Simulation summary

* orthorhombic Cr2O8SeSn in Cmmm: r²SCAN+U modulus of rigidity 115 GPa, Young's modulus (Y) 292 GPa
* tetragonal GeLi2S4Sr in I-42m: r2SCAN meta-GGA bulk modulus B 45 GPa
* ScZr2N3 in I4/mmm: linear response in r²SCAN λ_ep (r2SCAN) 0.55
* cubic GdTl3 in Pm-3m: r2SCAN meta-GGA bulk modulus B 53 GPa
* trigonal Bi3Na25O18 in P-3: r²SCAN+rVV10 V/N 15.4 Å³ per atom
* rhombohedral AsGaSZn in R3m: GLLB-SC calculated GLLB-SC direct–fundamental gap difference 0.00 eV
* tetragonal pentamolybdenum trisilicide: r²SCAN, from the Fermi surface direction-averaged plasma frequency 3.41 eV
* HgGaSbTe in R3m, temperature: 300, mass of: Hg, mass: 69.7: Boltzmann equation in r²SCAN, with Hg's mass set to 69.7 (remark: without scattering by electrons) κ_l,b (300 K, BTE, r2SCAN, mass substitution on one element) 3.24 W m⁻¹ K⁻¹, r²SCAN Boltzmann transport lattice thermal conductivity κ_lat along c at 300 K with an artificial mass for one element 2.62 W m⁻¹ K⁻¹
* orthorhombic BaCaSn2 in Cmcm: the Boltzmann equation for a metal (on r²SCAN's electron-phonon coupling, with PBEsol's spin-orbit correction) electronic mean free path ℓ at T = 300 K from r²SCAN, with any spin–orbit coupling correction included 5.5 nm, r2SCAN electron-phonon resistivity at 300 K, SOC-corrected where applicable 121.01 μΩ cm, r2SCAN resistivity of a square wire of width 8 nm at 300 K, including any spin-orbit correction 141.9 μΩ cm, τ_Drude(300 K) 15.3 fs, resistivity anisotropy ρ_max/ρ_min (r2SCAN, with any spin-orbit correction) 1.65, phonon-limited resistivity at 300 K along the most conductive direction (r2SCAN, with any spin-orbit correction) 95.37 μΩ cm
* rhombohedral MgMnO3 in R-3: r2SCAN meta-GGA (remark: without scattering by spins) lattice thermal conductivity κ_a at 300 K from r2SCAN BTE calculations 22.27 W m⁻¹ K⁻¹, lattice thermal conductivity along the b axis at 300 K (BTE, r2SCAN) 22.27 W m⁻¹ K⁻¹, phonon thermal conductivity along the c axis at 300 K from r2SCAN Boltzmann transport calculations 17.63 W m⁻¹ K⁻¹, average LTC at 300 K excluding isotope scattering, from r2SCAN Boltzmann transport calculations 20.98 W m⁻¹ K⁻¹, largest principal value of the r2SCAN BTE lattice thermal conductivity tensor at 300 K 22.27 W m⁻¹ K⁻¹
* orthorhombic Al2Bi6Ca5 in Pbam: r²SCAN+rVV10 mass density 6.31 g/cm^3, ΔE vs. competing phases -7 meV atom⁻¹, E_coh per atom 3.36 eV atom⁻¹, density of states at the Fermi level 0.18 per eV per atom
* orthorhombic AlAuSSe in I212121: r2SCAN meta-GGA mass density 6.20 g/cm^3, ΔE vs. competing phases 134 meV atom⁻¹, E_coh per atom 3.76 eV atom⁻¹
* trigonal BaMg2Sb2 in P-3m1: G0W0@r²SCAN one-shot GW gap E_g to which the spectrum is adjusted 1.72 eV, calculated G₀W₀ quasiparticle band gap 1.72 eV
* tetragonal Cu6Fe2S12Sn3Zn in I-4, (110) face: r2SCAN meta-GGA work function 5.42 eV
* rhombohedral Fe7Mn6 in R-3m, wavelength: 633, thickness: 10: r²SCAN, from the optical spectrum ħω_p (Drude) 2.00 eV
* Mn6ZnGeN2 in P4/mmm: r2SCAN meta-GGA maximum magnetic moment on an individual atom 3.21 μB, magnetic polarization J 0.01 T, absolute value of the spin polarization at E_F 6 %
* tetragonal strontium dioxide in I4/mmm: DD-r²SCANH with spin-orbit coupling DD-r²SCANH E_g(min. direct) − E_g(fundamental) 0.00 eV
* cubic RhSbSe in P213: r2SCAN meta-GGA mass density 8.36 g/cm^3, ΔE vs. competing phases -126 meV atom⁻¹, E_coh per atom 4.14 eV atom⁻¹; vs observed: density = 8.56 g/cm³ (pyrite type, 298 K, ordered, X-ray density)
* rhombohedral Cu4NaSb2 in R-3m: rev-vdW-DF2 heat of formation -0.08 eV atom⁻¹
* TlPt2S3 in P-3m1: r2SCAN meta-GGA V/N 22.3 Å³ per atom
* tetragonal Bi2O2Sr5 in P4/mmm: r²SCAN+rVV10 mass density 5.75 g/cm^3, ΔE vs. competing phases 61 meV atom⁻¹, E_coh per atom 4.25 eV atom⁻¹
* monoclinic Co5Ir2 in C2/m: r2SCAN meta-GGA bulk modulus B 226 GPa
* triclinic Cu2O4W in P-1: Boltzmann equation in r²SCAN (remark: relaxed again to a b axis 6% shorter than its try's) off-diagonal fraction κ_OD/κ_L at 300 K (BTE, r2SCAN) 30.19 %, κ_ph anisotropy ratio (max/min, 300 K, r2SCAN-BTE) 2.33, worst-direction phonon thermal conductivity k_ph at 300 K (Boltzmann transport, r2SCAN) 0.72 W m⁻¹ K⁻¹, average phonon linewidth-to-frequency ratio at 300 K from the Boltzmann transport equation with r2SCAN 4.01 %, average lattice thermal conductivity at 300 K from the Boltzmann transport equation with r2SCAN 1.20 W m⁻¹ K⁻¹
* orthorhombic niobia in Cmmm: HSE06 hybrid DFT calculated min. direct gap 3.56 eV; vs observed: Nb2O5 (orthorhombic, Pbam): band gap = 3.5 eV
* hexagonal niobium(IV) telluride in P63mc: vdW-DF3-opt2 mass density 7.37 g/cm^3, ΔE vs. competing phases 21 meV atom⁻¹, density of states at the Fermi level 0.95 per eV per atom; vs observed: NbTe2 (hexagonal): density = 7.6 g/cm³ (298 K)
* orthorhombic Au2BaSe4Si in I222: Boltzmann equation in r²SCAN κ_ph anisotropy ratio (max/min, 300 K, r2SCAN-BTE) 3.52, worst-direction phonon thermal conductivity k_ph at 300 K (Boltzmann transport, r2SCAN) 0.38 W m⁻¹ K⁻¹, mean phonon Γ/ω (r2SCAN, 300 K) 3.6 %, average lattice thermal conductivity at 300 K from the Boltzmann transport equation with r2SCAN 0.86 W m⁻¹ K⁻¹
* tetragonal Ca2Co4Ge3P in P4mm, gap: HSE06: Meep, on r²SCAN+rVV10 mask's best-focus shift between two pitches 5.6 nm, contrast of the reticle's dense line/space pattern 97.6 %
* monoclinic B2Fe5 in C2/c: r²SCAN+rVV10 modulus of rigidity 87 GPa, Young's modulus (Y) 229 GPa
* cubic GaOs in Pm-3m: r2SCAN meta-GGA mass density 15.70 g/cm^3, ΔE vs. competing phases 273 meV atom⁻¹, E_coh per atom 5.40 eV atom⁻¹, density of states at the Fermi level 0.70 per eV per atom
* orthorhombic BTe3Y4 in Cmmm: r2SCAN meta-GGA V/N 27.2 Å³ per atom
* rhombohedral As4CdGa4S in R3m, (11-23) face: r²SCAN+rVV10 (remark: may be polar) specific surface energy 0.95 J/m2
* HfGeO4 in I41/a: r²SCAN+rVV10 mass density 8.50 g/cm^3, ΔE vs. competing phases -21 meV atom⁻¹, E_coh per atom 6.59 eV atom⁻¹